Simulation summary

## In4PAsSb2 in Aem2
SevenNet-0 (machine-learned potential) results
bulk modulus: 41 GPa

## MgZn3O4 in P3m1, (0001) in-plane biaxial strain of -1.2%
PBE results
remark: doubtful
static permittivity: 8.8

## TaWMoN3 in R3, (0001) in-plane biaxial strain of -1.5%
optB88-vdW results
volume: 10.3 Å³/atom

## PtGe2 in Pnnm
PBE results
remark: without LO-TO splitting
top optical phonon: 238 cm-1

## ScMn2Sb2 in P-3m1, (0001) in-plane biaxial strain of +1.2%
MACE-MPA-0 (machine-learned potential) results
energy relative to the unstrained cell: 1.233 meV/atom
mean in-plane stress, positive in tension: 0.649 GPa

## HfZr4NbN6 in Cm
optB86b-vdW results
density of states within about 0.4 eV of the Fermi level: 0.354 states/eV per atom

## Ti3ZrO8 in P-4m2
TPSS results
remark: doubtful
hole mass (harmonic mean over directions): 1.187 m_e

## Zr2InC MAX phase, uniaxial [0001] strain of -2%
PET-OMat-S (machine-learned potential) results
volume: 18.3 Å³/atom